Relaxed structures from a DFT study of the reaction O-H* + NiCp2 → O-Ni(C5H5)* + CpH (first ligand exchange) on hydroxylated monoclinic HfO2(-111), with 2.3 terminal OH and 2.3 bridging OH per nm²

They can include metastable forms and reference structures, such as a clean host or a free molecule. Learned potentials proposed many of the starting structures, and made any amorphous part.

A slab (C10H22Hf36NiO78, net moment 2 μB), relaxed in r2SCAN+rVV10 with the first 45 atoms held:
147
Lattice="11.8704 0 0 -4.9449 11.0328 0 0 0 30" pbc="T T F"
H 5.751 0.775 6.004
H 0.148 4.439 6
H 6.411 8.122 6.001
O 6.536 0.742 6.556
O 0.933 4.409 6.553
O 7.196 8.091 6.554
H 7.313 2.317 6.789
H 1.708 5.995 6.787
H -3.897 9.674 6.787
O 7.827 3.063 7.194
O 2.221 6.74 7.193
O -3.384 10.418 7.194
O 10.59 0.437 7.717
O 4.985 4.115 7.717
O -0.62 7.793 7.717
O 4.18 0.523 7.891
O -1.425 4.201 7.891
O 4.84 7.878 7.891
O 1.743 1.992 8.309
Hf 9.5 2.307 8.263
O 8.008 5.67 8.308
Hf 3.895 5.984 8.263
O 2.403 9.348 8.307
Hf -1.71 9.662 8.263
Hf 6.26 0.164 8.485
O 8.253 0.694 8.528
Hf 3.756 2.563 8.468
Hf 0.655 3.841 8.484
O 2.648 4.372 8.528
Hf -1.849 6.241 8.467
Hf 6.92 7.519 8.484
O -2.957 8.05 8.527
Hf 4.416 9.918 8.467
Hf 0.508 0.409 8.787
Hf 6.774 4.087 8.787
Hf 1.168 7.764 8.787
O 5.817 2.115 9.188
O 0.213 5.793 9.187
O 6.478 9.47 9.187
O -0.555 2.245 9.378
O 5.71 5.923 9.378
O 0.105 9.6 9.378
O 8.502 3.201 9.729
O 2.897 6.879 9.728
O -2.708 10.556 9.728
O 3.7 2.771 10.438
O -1.904 6.446 10.434
O 4.359 10.123 10.434
O 6.611 0.151 10.788
O 1.012 3.826 10.791
O 7.274 7.505 10.784
O 0.205 0.299 10.938
O 6.47 3.976 10.941
O 0.866 7.654 10.939
Hf 5.485 1.982 11.304
Hf -0.112 5.654 11.298
Hf 6.152 9.332 11.295
Hf -0.265 2.277 11.546
Hf 5.998 5.955 11.541
Hf 0.392 9.634 11.547
O 4.223 0.413 11.618
O -1.379 4.091 11.614
O 4.883 7.77 11.612
O 9.625 1.681 11.677
O 4.023 5.359 11.686
O -1.584 9.037 11.678
Hf 8.514 3.495 11.75
Hf 2.905 7.174 11.752
Hf -2.7 10.849 11.754
Hf 8.36 0.118 11.983
Hf 2.76 3.793 11.999
Hf -2.848 7.475 11.984
O 8.041 5.473 12.349
O 1.769 1.791 12.359
O 2.426 9.153 12.353
O 7.236 1.951 12.507
O 1.634 5.627 12.509
O -3.976 9.304 12.505
O -1.053 6.686 12.849
O 5.21 10.36 12.848
O 4.541 2.991 12.868
O -0.282 2.533 13.576
O 6.004 6.239 13.564
O 0.381 9.898 13.581
O 8.814 3.529 13.916
O 3.19 7.22 13.918
O -2.41 10.87 13.921
O 2.417 3.652 14.097
O -3.175 7.338 14.084
O 3.083 11.015 14.082
Hf 1.465 1.676 14.515
Hf 7.741 5.364 14.497
Hf 2.129 9.04 14.512
O -0.016 5.072 14.738
O 6.259 8.751 14.747
O 5.596 1.398 14.778
Hf 7.593 1.93 14.788
Hf 4.475 3.209 14.849
Hf 1.985 5.606 14.808
Hf -1.11 6.889 14.814
Hf -3.619 9.28 14.81
Hf 5.155 10.568 14.81
O 0.242 0.09 15.015
Hf -1.255 3.467 15.037
O 6.513 3.78 14.953
Hf 5.005 7.152 15.017
O 0.901 7.452 15.013
Hf -0.603 10.824 15.045
O 9.665 1.568 15.401
O 4.061 5.263 15.353
O -1.546 8.924 15.417
O 3.248 1.642 15.571
O -2.348 5.343 15.584
O 3.923 9.025 15.575
O 0.414 2.712 16.099
O 6.67 6.378 16.098
O 1.082 10.072 16.108
H 0.933 3.468 16.493
H 7.19 7.128 16.496
H 1.602 10.819 16.499
O 7.337 1.364 16.733
O 1.709 4.982 16.718
O 7.967 8.664 16.737
H 5.772 3.747 16.978
H 8.155 1.319 17.235
H 2.473 4.868 17.295
H -3.107 8.62 17.274
C 5.15 3.657 17.86
H 8.53 4.949 18.009
H 4.32 5.723 18.072
C 4.442 4.732 18.48
H 5.66 1.621 18.592
C 5.161 2.561 18.768
C 8.187 4.945 19.034
H 7.23 6.951 19.218
Ni 6.2 4.27 19.616
C 7.496 6.009 19.674
H 8.759 2.916 19.774
C 4.016 4.293 19.76
C 4.46 2.953 19.935
C 8.299 3.874 19.961
H 3.465 4.879 20.479
H 4.297 2.345 20.811
C 7.182 5.597 20.998
C 7.677 4.275 21.176
H 6.65 6.179 21.734
H 7.591 3.68 22.072

A slab (C10H22Hf36NiO78, net moment 2 μB), relaxed in r2SCAN+rVV10 with the first 45 atoms held:
147
Lattice="11.8704 0 0 -4.9449 11.0328 0 0 0 30" pbc="T T F"
H 5.751 0.775 6.004
H 0.148 4.439 6
H 6.411 8.122 6.001
O 6.536 0.742 6.556
O 0.933 4.409 6.553
O 7.196 8.091 6.554
H 7.313 2.317 6.789
H 1.708 5.995 6.787
H -3.897 9.674 6.787
O 7.827 3.063 7.194
O 2.221 6.74 7.193
O -3.384 10.418 7.194
O 10.59 0.437 7.717
O 4.985 4.115 7.717
O -0.62 7.793 7.717
O 4.18 0.523 7.891
O -1.425 4.201 7.891
O 4.84 7.878 7.891
O 1.743 1.992 8.309
Hf 9.5 2.307 8.263
O 8.008 5.67 8.308
Hf 3.895 5.984 8.263
O 2.403 9.348 8.307
Hf -1.71 9.662 8.263
Hf 6.26 0.164 8.485
O 8.253 0.694 8.528
Hf 3.756 2.563 8.468
Hf 0.655 3.841 8.484
O 2.648 4.372 8.528
Hf -1.849 6.241 8.467
Hf 6.92 7.519 8.484
O -2.957 8.05 8.527
Hf 4.416 9.918 8.467
Hf 0.508 0.409 8.787
Hf 6.774 4.087 8.787
Hf 1.168 7.764 8.787
O 5.817 2.115 9.188
O 0.213 5.793 9.187
O 6.478 9.47 9.187
O -0.555 2.245 9.378
O 5.71 5.923 9.378
O 0.105 9.6 9.378
O 8.502 3.201 9.729
O 2.897 6.879 9.728
O -2.708 10.556 9.728
O 3.698 2.766 10.435
O -1.905 6.446 10.436
O 4.36 10.123 10.435
O 6.613 0.147 10.786
O 1.008 3.826 10.787
O 7.274 7.503 10.788
O 0.205 0.299 10.938
O 6.47 3.977 10.938
O 0.866 7.654 10.939
Hf 5.491 1.977 11.297
Hf -0.115 5.655 11.297
Hf 6.151 9.333 11.297
Hf -0.267 2.276 11.547
Hf 5.997 5.954 11.545
Hf 0.394 9.631 11.547
O 4.225 0.413 11.623
O -1.379 4.091 11.621
O 4.885 7.769 11.618
O 9.627 1.681 11.677
O 4.019 5.36 11.676
O -1.584 9.036 11.678
Hf 8.512 3.493 11.752
Hf 2.906 7.173 11.753
Hf -2.699 10.85 11.753
Hf 8.361 0.118 11.988
Hf 2.755 3.796 11.986
Hf -2.849 7.475 11.99
O 1.769 1.794 12.356
O 8.035 5.471 12.355
O 2.432 9.149 12.358
O 7.237 1.95 12.501
O 1.63 5.629 12.507
O -3.973 9.306 12.506
O 4.55 3.011 12.845
O 5.212 10.363 12.85
O -1.054 6.682 12.853
O -0.278 2.534 13.579
O 5.984 6.214 13.575
O 0.385 9.888 13.575
O 8.802 3.52 13.922
O 3.195 7.201 13.924
O -2.411 10.883 13.924
O 2.423 3.658 14.083
O -3.182 7.334 14.086
O 3.085 11.014 14.086
Hf 1.47 1.68 14.515
Hf 7.731 5.357 14.506
Hf 2.13 9.036 14.517
O 5.595 1.394 14.727
O 6.256 8.746 14.746
Hf 7.59 1.926 14.809
Hf 4.494 3.213 14.81
O -0.009 5.068 14.755
Hf 1.986 5.603 14.803
Hf -1.113 6.886 14.816
Hf -3.618 9.28 14.814
Hf 5.154 10.566 14.814
O 0.243 0.092 15.013
Hf -1.26 3.462 15.039
O 6.506 3.773 15.001
Hf 5.006 7.145 15.038
O 0.902 7.447 15.02
Hf -0.596 10.831 15.028
O 9.664 1.567 15.408
O 4.059 5.245 15.402
O -1.543 8.925 15.385
O 3.265 1.667 15.573
O -2.347 5.335 15.568
O 3.923 9.018 15.573
O 0.417 2.709 16.102
O 6.685 6.391 16.093
O 1.074 10.074 16.092
H 0.936 3.456 16.503
H 7.199 7.147 16.491
H 1.583 10.813 16.516
O 7.29 1.348 16.732
O 1.719 4.993 16.732
O 7.977 8.671 16.735
H 8.054 1.324 17.313
H 2.518 4.945 17.263
H -3.131 8.58 17.315
H -0.868 8.741 17.607
H 8.649 5.621 17.779
H 0.622 6.554 18.083
C -0.571 8.385 18.583
C 8.684 5.772 18.846
C 0.235 7.239 18.827
H 7.432 7.598 19.142
H 10.01 4.112 19.541
C 8.043 6.816 19.569
C 9.399 4.97 19.778
Ni -1.682 6.982 19.82
C -0.873 8.99 19.833
H -1.478 9.871 19.985
C 0.433 7.139 20.231
H 0.984 6.362 20.739
C 8.363 6.658 20.945
C -0.249 8.221 20.853
C 9.198 5.516 21.074
H 8.046 7.306 21.747
H -0.304 8.411 21.914
H -2.241 5.147 21.992

A slab (C10H22Hf36NiO78, net moment 2 μB), relaxed in r2SCAN+rVV10 with the first 45 atoms held:
147
Lattice="11.8704 0 0 -4.9449 11.0328 0 0 0 30" pbc="T T F"
H 5.751 0.775 6.004
H 0.148 4.439 6
H 6.411 8.122 6.001
O 6.536 0.742 6.556
O 0.933 4.409 6.553
O 7.196 8.091 6.554
H 7.313 2.317 6.789
H 1.708 5.995 6.787
H -3.897 9.674 6.787
O 7.827 3.063 7.194
O 2.221 6.74 7.193
O -3.384 10.418 7.194
O 10.59 0.437 7.717
O 4.985 4.115 7.717
O -0.62 7.793 7.717
O 4.18 0.523 7.891
O -1.425 4.201 7.891
O 4.84 7.878 7.891
O 1.743 1.992 8.309
Hf 9.5 2.307 8.263
O 8.008 5.67 8.308
Hf 3.895 5.984 8.263
O 2.403 9.348 8.307
Hf -1.71 9.662 8.263
Hf 6.26 0.164 8.485
O 8.253 0.694 8.528
Hf 3.756 2.563 8.468
Hf 0.655 3.841 8.484
O 2.648 4.372 8.528
Hf -1.849 6.241 8.467
Hf 6.92 7.519 8.484
O -2.957 8.05 8.527
Hf 4.416 9.918 8.467
Hf 0.508 0.409 8.787
Hf 6.774 4.087 8.787
Hf 1.168 7.764 8.787
O 5.817 2.115 9.188
O 0.213 5.793 9.187
O 6.478 9.47 9.187
O -0.555 2.245 9.378
O 5.71 5.923 9.378
O 0.105 9.6 9.378
O 8.502 3.201 9.729
O 2.897 6.879 9.728
O -2.708 10.556 9.728
O 3.699 2.769 10.436
O -1.907 6.443 10.435
O 4.36 10.121 10.435
O 6.613 0.149 10.787
O 1.008 3.823 10.787
O 7.274 7.503 10.787
O 0.207 0.299 10.939
O 6.47 3.979 10.939
O 0.864 7.654 10.938
Hf 5.49 1.979 11.297
Hf -0.113 5.654 11.296
Hf 6.152 9.331 11.295
Hf -0.266 2.276 11.547
Hf 0.391 9.632 11.542
O 4.223 0.414 11.614
O -1.379 4.091 11.621
Hf 5.997 5.956 11.554
O 4.885 7.768 11.617
O 9.626 1.682 11.677
O 4.023 5.357 11.68
O -1.587 9.037 11.677
Hf 8.511 3.496 11.751
Hf 2.908 7.168 11.753
Hf -2.7 10.85 11.753
Hf 8.361 0.121 11.983
Hf 2.755 3.795 11.989
Hf -2.85 7.475 11.987
O 1.772 1.793 12.359
O 8.033 5.473 12.357
O 2.431 9.146 12.352
O 7.236 1.955 12.502
O 1.632 5.626 12.501
O -3.977 9.305 12.509
O -1.054 6.686 12.845
O 5.216 10.359 12.848
O 4.55 3.005 12.851
O -0.276 2.531 13.579
O 5.985 6.223 13.589
O 0.379 9.896 13.571
O 8.806 3.524 13.921
O 3.203 7.19 13.926
O -2.407 10.877 13.926
O 2.426 3.657 14.089
O -3.177 7.338 14.085
O 3.082 11.023 14.072
Hf 1.473 1.679 14.516
Hf 7.739 5.356 14.51
Hf 2.126 9.034 14.496
O 5.597 1.391 14.748
O -0.006 5.068 14.731
Hf 7.592 1.925 14.806
Hf 4.495 3.209 14.816
Hf 1.989 5.602 14.813
Hf -1.107 6.888 14.808
O 6.261 8.747 14.791
Hf -3.616 9.279 14.814
Hf 5.155 10.57 14.807
O 0.246 0.094 15.018
Hf -1.255 3.473 15.034
O 6.51 3.768 15.002
O 0.904 7.449 14.999
Hf -0.596 10.82 15.037
Hf 5.003 7.137 15.068
O 9.666 1.569 15.396
O 4.063 5.239 15.414
O -1.536 8.921 15.405
O 3.913 9.032 15.524
O 3.263 1.66 15.578
O -2.336 5.341 15.57
O 0.416 2.712 16.102
O 6.71 6.366 16.095
O 1.086 10.065 16.096
H 0.927 3.455 16.518
H 7.229 7.095 16.517
H 1.6 10.83 16.481
O 7.314 1.304 16.729
O 1.689 5.029 16.736
O -3.856 8.692 16.751
H 8.096 1.216 17.282
H 2.453 5.027 17.319
H 5.653 8.533 17.334
H -3.043 8.644 17.261
H 10.289 1.237 17.631
H 3.039 9.115 17.845
C 5.118 8.396 18.262
H 0.677 0.237 18.627
C 3.769 8.756 18.553
C 10.454 0.992 18.672
C -0.203 0.48 19.203
C 5.743 8.002 19.477
H 6.774 7.701 19.583
Ni 5.132 10.076 19.591
C 9.53 1.138 19.744
H 8.514 1.498 19.671
C 3.57 8.586 19.948
C 4.788 8.122 20.517
H 2.656 8.789 20.484
C 11.498 0.312 20.603
C 10.177 0.718 20.938
H -4.581 10.957 21.29
H 4.959 7.916 21.563
H 9.738 0.701 21.924

A slab (C10H22Hf36NiO78, net moment 2 μB), relaxed in r2SCAN+rVV10 with the first 45 atoms held:
147
Lattice="11.8704 0 0 -4.9449 11.0328 0 0 0 30" pbc="T T F"
H 5.751 0.775 6.004
H 0.148 4.439 6
H 6.411 8.122 6.001
O 6.536 0.742 6.556
O 0.933 4.409 6.553
O 7.196 8.091 6.554
H 7.313 2.317 6.789
H 1.708 5.995 6.787
H -3.897 9.674 6.787
O 7.827 3.063 7.194
O 2.221 6.74 7.193
O -3.384 10.418 7.194
O 10.59 0.437 7.717
O 4.985 4.115 7.717
O -0.62 7.793 7.717
O 4.18 0.523 7.891
O -1.425 4.201 7.891
O 4.84 7.878 7.891
O 1.743 1.992 8.309
Hf 9.5 2.307 8.263
O 8.008 5.67 8.308
Hf 3.895 5.984 8.263
O 2.403 9.348 8.307
Hf -1.71 9.662 8.263
Hf 6.26 0.164 8.485
O 8.253 0.694 8.528
Hf 3.756 2.563 8.468
Hf 0.655 3.841 8.484
O 2.648 4.372 8.528
Hf -1.849 6.241 8.467
Hf 6.92 7.519 8.484
O -2.957 8.05 8.527
Hf 4.416 9.918 8.467
Hf 0.508 0.409 8.787
Hf 6.774 4.087 8.787
Hf 1.168 7.764 8.787
O 5.817 2.116 9.188
O 0.213 5.793 9.187
O 6.478 9.47 9.187
O -0.556 2.245 9.378
O 5.71 5.923 9.378
O 0.104 9.6 9.378
O 8.502 3.201 9.728
O 2.897 6.879 9.728
O -2.708 10.556 9.728
O 3.698 2.762 10.435
O -1.908 6.443 10.433
O 4.358 10.119 10.435
O 6.612 0.148 10.792
O 1.008 3.823 10.786
O 7.273 7.503 10.787
O 0.206 0.297 10.938
O 6.471 3.975 10.937
O 0.865 7.659 10.94
Hf 5.492 1.975 11.294
Hf -0.113 5.655 11.293
Hf 6.152 9.332 11.294
Hf -0.268 2.275 11.541
Hf 5.997 5.952 11.545
O 4.224 0.413 11.619
O -1.381 4.09 11.615
O 4.887 7.768 11.622
Hf 0.388 9.637 11.576
O 9.624 1.68 11.675
O 4.019 5.36 11.673
Hf 2.904 7.176 11.749
O -1.585 9.034 11.683
Hf 8.511 3.493 11.751
Hf -2.693 10.846 11.756
Hf 8.36 0.119 11.986
Hf 2.757 3.799 11.981
Hf -2.85 7.469 11.983
O 1.772 1.787 12.356
O 8.034 5.467 12.354
O 2.426 9.152 12.358
O 7.234 1.95 12.511
O 1.629 5.636 12.496
O -3.973 9.305 12.509
O 4.56 3.007 12.845
O -1.056 6.68 12.84
O 5.215 10.362 12.844
O -0.281 2.534 13.569
O 5.983 6.2 13.577
O 0.373 9.908 13.613
O 8.805 3.52 13.922
O 3.2 7.197 13.918
O -2.397 10.867 13.943
O 2.42 3.679 14.062
O -3.187 7.325 14.076
O 3.094 11.017 14.084
Hf 1.465 1.676 14.498
Hf 7.736 5.355 14.513
Hf 2.123 9.036 14.507
O -0.007 5.064 14.741
O 6.262 8.741 14.74
O 5.607 1.393 14.811
Hf 7.597 1.923 14.81
Hf 4.499 3.227 14.803
Hf 1.985 5.604 14.797
Hf -1.111 6.883 14.802
Hf -3.61 9.272 14.794
Hf 5.16 10.559 14.805
O 0.248 0.083 15.017
Hf -1.257 3.466 15.03
O 6.519 3.769 15.016
Hf 5.006 7.144 15.033
O 0.903 7.443 15.005
Hf -0.614 10.847 15.13
O 9.682 1.564 15.403
O 4.055 5.249 15.419
O -1.546 8.885 15.397
O 3.257 1.709 15.489
O -2.342 5.338 15.577
O 3.93 9.015 15.568
O 0.417 2.714 16.095
O 6.679 6.385 16.099
O 1.137 10.043 16.102
H 0.942 3.472 16.474
H 7.198 7.141 16.488
H 1.667 10.776 16.5
O 1.707 4.994 16.731
O 7.974 8.648 16.73
O 7.402 1.33 16.759
H 8.255 1.278 17.199
H 2.526 4.931 17.231
H -3.077 8.54 17.22
H -0.922 9.847 17.701
H -3.478 10.724 17.907
C -1.239 10.871 17.852
C 2.357 0.287 18.04
H 5.655 0.933 18.117
C 4.576 0.935 18.157
C 2.402 1.642 18.434
C 3.767 2.043 18.505
H 1.544 2.269 18.625
H 4.13 3.022 18.784
Ni 3.408 0.468 19.935
H -0.687 8.952 20.98
H -3.275 9.62 21.281
C -1.061 9.911 21.303
C -2.429 10.264 21.465
C 4.672 0.016 21.624
H 5.749 0.073 21.583
C 2.46 0.587 21.882
C 3.792 1.072 21.98
H 1.563 1.156 22.071
H 4.083 2.074 22.257

A slab (C5H16Hf36NiO78), relaxed in r2SCAN+rVV10 with the first 45 atoms held:
136
Lattice="11.8704 0 0 -4.9449 11.0328 0 0 0 30" pbc="T T F"
H 5.751 0.775 6.004
H 0.148 4.439 6
H 6.411 8.122 6.001
O 6.536 0.742 6.556
O 0.933 4.409 6.553
O 7.196 8.091 6.554
H 7.313 2.317 6.789
H 1.708 5.995 6.787
H -3.897 9.674 6.787
O 7.827 3.063 7.194
O 2.221 6.74 7.193
O -3.384 10.418 7.194
O 10.59 0.437 7.717
O 4.985 4.115 7.717
O -0.62 7.793 7.717
O 4.18 0.523 7.891
O -1.425 4.201 7.891
O 4.84 7.878 7.891
O 1.743 1.992 8.309
Hf 9.5 2.307 8.263
O 8.008 5.67 8.308
Hf 3.895 5.984 8.263
O 2.403 9.348 8.307
Hf -1.71 9.662 8.263
Hf 6.26 0.164 8.485
O 8.253 0.694 8.528
Hf 3.756 2.563 8.468
Hf 0.655 3.841 8.484
O 2.648 4.372 8.528
Hf -1.849 6.241 8.467
Hf 6.92 7.519 8.484
O -2.957 8.05 8.527
Hf 4.416 9.918 8.467
Hf 0.508 0.409 8.787
Hf 6.774 4.087 8.787
Hf 1.168 7.764 8.787
O 5.817 2.115 9.188
O 0.213 5.793 9.187
O 6.478 9.47 9.187
O -0.555 2.245 9.378
O 5.71 5.923 9.378
O 0.105 9.6 9.378
O 8.502 3.201 9.729
O 2.897 6.879 9.728
O -2.708 10.556 9.728
O 3.695 2.759 10.433
O -1.904 6.443 10.437
O 4.359 10.122 10.434
O 6.608 0.144 10.786
O 1.006 3.825 10.787
O 7.28 7.514 10.791
O 0.206 0.294 10.939
O 6.469 3.978 10.94
O 0.866 7.654 10.941
Hf 5.493 1.978 11.293
Hf -0.114 5.654 11.301
Hf 6.146 9.332 11.293
Hf -0.273 2.274 11.542
Hf 6.005 5.958 11.543
O 4.227 0.411 11.629
O -1.38 4.09 11.622
O 4.882 7.772 11.601
Hf 0.39 9.625 11.553
O 9.622 1.683 11.672
O 4.02 5.36 11.676
O -1.591 9.032 11.682
Hf -2.692 10.851 11.744
Hf 8.506 3.512 11.767
Hf 2.911 7.174 11.759
Hf 8.36 0.123 11.979
Hf 2.755 3.797 11.979
Hf -2.84 7.448 12.001
O 1.771 1.789 12.354
O 8.03 5.486 12.364
O 2.424 9.153 12.362
O 7.23 1.948 12.498
O 1.631 5.626 12.509
O -3.977 9.306 12.526
O 4.546 3.01 12.84
O 5.208 10.367 12.846
O -1.047 6.668 12.862
O -0.282 2.517 13.574
O 5.973 6.238 13.558
O 0.355 9.855 13.595
O 8.799 3.491 13.911
O 3.186 7.208 13.93
O -2.398 10.877 13.922
O 2.413 3.654 14.075
O -3.136 7.356 14.109
O 3.081 11.013 14.08
Hf 1.469 1.691 14.509
Hf 2.136 9.023 14.514
Hf 7.67 5.407 14.599
O 5.597 1.398 14.711
O 6.25 8.781 14.737
Hf -3.658 9.313 14.727
Hf 7.594 1.935 14.784
Hf 4.488 3.224 14.801
O -0.009 5.055 14.753
Hf 1.996 5.61 14.789
Hf 5.13 10.57 14.812
Hf -1.107 6.822 14.855
O 0.241 0.102 15.02
Hf -1.282 3.445 15.026
O 6.496 3.754 14.999
O 0.895 7.446 15.044
Hf -0.576 10.872 15.034
Hf 5.062 7.119 15.086
O 9.656 1.561 15.426
O 4.037 5.228 15.393
O -1.558 8.987 15.499
O 3.268 1.676 15.574
O -2.348 5.276 15.568
O 3.919 9.032 15.593
O 6.66 6.392 16.039
O 0.417 2.708 16.095
O 1.09 10.104 16.097
H 0.932 3.461 16.487
H 1.614 10.863 16.481
O 7.288 1.347 16.721
O 1.706 5.013 16.729
H 7.539 7.784 16.696
O -3.786 8.61 16.696
Ni -2.006 8.317 17.22
H 8.081 1.301 17.261
H 2.503 4.957 17.262
H -0.148 6.047 17.477
H 0.728 8.552 17.831
C -0.703 6.835 17.975
C -0.187 8.154 18.241
H 9.208 5.934 18.529
C -1.97 6.76 18.586
C -1.084 8.848 19.094
C -2.214 8.017 19.255
H -0.962 9.852 19.47
H -3.128 8.277 19.767

A slab (C5H16Hf36NiO78), relaxed in r2SCAN+rVV10 with the first 45 atoms held:
136
Lattice="11.8704 0 0 -4.9449 11.0328 0 0 0 30" pbc="T T F"
H 5.751 0.775 6.004
H 0.148 4.439 6
H 6.411 8.122 6.001
O 6.536 0.742 6.556
O 0.933 4.409 6.553
O 7.196 8.091 6.554
H 7.313 2.317 6.789
H 1.708 5.995 6.787
H -3.897 9.674 6.787
O 7.827 3.063 7.194
O 2.221 6.74 7.193
O -3.384 10.418 7.194
O 10.59 0.437 7.717
O 4.985 4.115 7.717
O -0.62 7.793 7.717
O 4.18 0.523 7.891
O -1.425 4.201 7.891
O 4.84 7.878 7.891
O 1.743 1.992 8.309
Hf 9.5 2.307 8.263
O 8.008 5.67 8.308
Hf 3.895 5.984 8.263
O 2.403 9.348 8.307
Hf -1.71 9.662 8.263
Hf 6.26 0.164 8.485
O 8.253 0.694 8.528
Hf 3.756 2.563 8.468
Hf 0.655 3.841 8.484
O 2.648 4.372 8.528
Hf -1.849 6.241 8.467
Hf 6.92 7.519 8.484
O -2.957 8.05 8.527
Hf 4.416 9.918 8.467
Hf 0.508 0.409 8.787
Hf 6.774 4.087 8.787
Hf 1.168 7.764 8.787
O 5.817 2.115 9.188
O 0.213 5.793 9.187
O 6.478 9.47 9.187
O -0.555 2.245 9.378
O 5.71 5.923 9.378
O 0.105 9.6 9.378
O 8.502 3.201 9.729
O 2.897 6.879 9.728
O -2.708 10.556 9.728
O 3.697 2.765 10.435
O -1.905 6.447 10.438
O 4.356 10.118 10.433
O 6.611 0.147 10.784
O 1.008 3.826 10.79
O 7.276 7.496 10.79
O 0.206 0.301 10.937
O 6.471 3.979 10.938
O 0.867 7.655 10.941
Hf 5.489 1.977 11.294
Hf -0.119 5.659 11.304
Hf 6.155 9.329 11.294
Hf -0.267 2.275 11.543
Hf 5.999 5.956 11.546
O 4.226 0.414 11.627
O -1.38 4.089 11.618
O 4.884 7.769 11.618
Hf 0.393 9.632 11.552
O 9.625 1.682 11.672
Hf 8.511 3.497 11.749
O 4.017 5.361 11.674
O -1.578 9.035 11.684
Hf 2.907 7.173 11.751
Hf -2.698 10.845 11.755
Hf 8.361 0.12 11.978
Hf 2.754 3.797 11.983
Hf -2.839 7.471 12.004
O 1.774 1.79 12.36
O 8.034 5.472 12.363
O 2.426 9.15 12.362
O 7.233 1.95 12.499
O 1.631 5.629 12.511
O -3.97 9.302 12.484
O 4.554 3.017 12.844
O 5.207 10.368 12.839
O -1.051 6.669 12.867
O -0.274 2.53 13.575
O 5.98 6.211 13.579
O 0.374 9.892 13.587
O 8.8 3.505 13.905
O 3.201 7.203 13.923
O -2.401 10.881 13.942
O 2.427 3.662 14.083
O -3.157 7.333 14.101
O 3.084 11.02 14.08
Hf 1.472 1.676 14.512
Hf 7.735 5.361 14.511
Hf 2.122 9.035 14.511
O 5.6 1.412 14.723
O 6.23 8.755 14.709
Hf 7.595 1.937 14.79
Hf 4.495 3.23 14.806
O 0 5.057 14.773
Hf 1.995 5.606 14.801
Hf -3.664 9.284 14.824
Hf 5.137 10.571 14.802
Hf -1.106 6.835 14.865
O 0.221 0.106 15.002
Hf -1.265 3.443 15.036
O 6.51 3.782 15.012
Hf 5.01 7.147 15.041
O 0.912 7.444 15.024
Hf -0.584 10.874 15.04
O 9.655 1.569 15.415
O 4.062 5.251 15.414
O -1.484 8.944 15.424
O 3.273 1.686 15.577
O -2.351 5.269 15.561
O 3.914 9.023 15.581
O 0.42 2.702 16.103
O 6.71 6.43 16.093
O 1.099 10.107 16.092
H 0.939 3.449 16.5
H 7.255 7.195 16.456
H 1.619 10.864 16.483
O 7.296 1.351 16.724
O 1.721 5.004 16.735
O -3.753 8.645 16.654
Ni -1.999 8.37 17.17
H 8.084 1.308 17.271
H 2.514 4.96 17.275
H -0.178 6.058 17.489
H 0.754 8.536 17.877
C -0.729 6.862 17.966
C -0.187 8.165 18.252
H 9.147 6.003 18.467
C -2.017 6.815 18.54
C -1.095 8.883 19.066
C -2.254 8.08 19.19
H -0.96 9.883 19.448
H -3.178 8.365 19.67
